Calculated properties

formula	case	theory	remark	ΔEB(Zn 1s, initial state) with respect to the pristine-film Zn average [eV]	initial-state Zn 1s core-level shift (CLS) from the same atom's binding energy in the pristine structure [eV]
InGaZnO₄ (amorphous, quench rate = 3 K/ps)	Zn atom (bonded to 4 O; 1.78 Å from the defect) at an O vacancy (charge 0; the missing O was bonded to 1 In, 1 Ga and 1 Zn; nearest metals Ga at 1.5 Å, Zn at 1.8 Å, In at 1.8 Å, In at 3.4 Å and Zn at 3.4 Å)	DFT-r2SCAN	not checked against measurements; a learned potential made the glass; with the core hole its sign may differ	0.52	0.59